Calculated properties

1. bare W(110) slab, reaction Zr(NMe2)4 → C8H23N4Zr* + H* (by C-H scission; Zr(NMe2)4 = tetrakis(dimethylamido)zirconium) at a full inhibitor layer of (dimethylamino)trimethylsilane (bound by SiMe3(NMe2) → SiC5H14N* + ½ H2; 2.0 per nm²), 1.48 nm² surface unit cell, gas-phase pressure of 10 Pa: transition-state theory on r²SCAN+rVV10 (remark: not checked against measurements; a product has no bond to the surface, and might desorb; an unconfirmed saddle; the inhibitors move aside, over an unknown barrier; with estimated vibrations) log10 of the reverse rate constant in s⁻¹ (250 °C) 13.0